First-principles data

HfZrO4 (space group Pc), interstitial B, an ordered alloy, in the lowest form on its migration path; HSE06 (remark: a rival form or path lies close; not checked against measurements); relaxation volume for q = -1, EF at the VBM 6.9 Å3; relaxation volume (charge state -1, electron reservoir at the CBM) 5.2 Å3
beta-silicon carbide, interstitial germanium atom (Ge_i), in the lowest-energy configuration along its migration path; DD-r2SCAN (remark: a rival form or path lies close; not checked against measurements); relaxation volume ΔV_rel of the 0 charge state 24.0 Å3
wurtzite gallium(III) nitride (space group P63mc, No. 186), arsenic–arsenic defect pair (AsN–AsN), lowest-energy configuration for each charge state; r²SCAN (remark: not checked against measurements); relaxation volume ΔV_rel of the 0 charge state 34.6 Å3; formation energy sensitivity to equibiaxial tensile strain in the (001) plane for the defect with charge 0, ∂E_form/∂ε -621 meV/%; strain derivative of the defect formation energy for uniaxial stress along [100] (tensile strain positive), charge state 0, minimum over defect orientations -213 meV/%; highest slope of formation energy vs. tensile strain among defect orientations, uniaxial stress along [100], charge 0 -203 meV/%
2H-aluminum nitride, carbon dopant on an aluminum site (CAl), lowest-energy configuration for each charge state; DD-r2SCAN (remark: not checked against measurements); relaxation volume for q = -1, EF at the VBM -5.1 Å3; relaxation volume (charge state -1, electron reservoir at the CBM) -12.2 Å3; change in formation energy per unit tensile biaxial strain in the (001) plane for charge state -1 with the Fermi level at the valence band maximum -20 meV/%; minimum ∂E_form/∂ε over orientations, uniaxial tension along [100] with lateral relaxation, charge state -1, Fermi level at Ev -56 meV/%; strain coefficient of the formation energy (tension positive) for uniaxial loading along [100] with free lateral relaxation, most positive over orientations, charge -1, Fermi level at EV 90 meV/%